Simulation summary

[HSE] MgHgZn2TeSe3 (space group Cm), +3% biaxial strain in the (001) plane: calculated band gap = 1.69 eV